DFT results

compound  space group  method  result
Ir9NiMn2  #123  r2SCAN  nearest-neighbour Ir–Ir distance 2.68 angstrom; distance between the nearest manganese and iridium atoms 2.68 angstrom; distance between the nearest nickel and iridium atoms 2.68 angstrom
Mo2WV  #123  r2SCAN  principal component of the electric field gradient at the vanadium site -0.01 ×10²¹ V/m²; principal component of the electric field gradient at the molybdenum site -2.10 ×10²¹ V/m²; (Vxx − Vyy)/Vzz at the Mo site 0.75; magnitude of the Mo quadrupole coupling constant 1.12 MHz; Mo NQR frequency ν_NQR (highest line) 0.309 MHz
Sc4Pt2Cu  R-3m  r2SCAN  volume-normalized absorption cross section of a small nanosphere in water (400–700 nm) 24 μm²/μm³; volume-normalized absorption cross section of a small nanosphere in water (700–1350 nm) 7.2 μm²/μm³
NiPdF5  P-1  HSE06  highest Ni on-site moment magnitude within atom-centered spheres 1.74 Bohr magnetons; highest Pd on-site moment magnitude within atom-centered spheres 0.59 Bohr magnetons